the reaction N2H4* + Br* → NH2NH* + HBr* on N-terminated ε-TaN(10-11) was studied in harmonic transition-state theory on rev-vdW-DF2 (remark: this method missed its lab check on barriers), where its log10 of the forward rate constant in site⁻¹ s⁻¹ at 200 °C and unit coverages equals -5.2, its log10 of the forward rate constant in site⁻¹ s⁻¹ at 300 °C and unit coverages equals -1.9, its log10 of the forward rate constant in site⁻¹ s⁻¹ at 400 °C and unit coverages equals 0.4 and its log10 k_b (s⁻¹ per site, unit coverages) at 300 °C equals 7.4. The Br–vacancy complex in Ru (elemental ruthenium) (P63/mmc) (Br neighboring 12 Ru, incl. vacancy formation, μ_Br from HBr with H2 as product) was studied in PBEsol on rescaled r²SCAN geometries (remark: not checked against measurements), where its energy of solution ΔE_sol (ZPE not included) equals 4.14 eV and its impurity solution energy after r2SCAN zero-point correction equals 4.13 eV.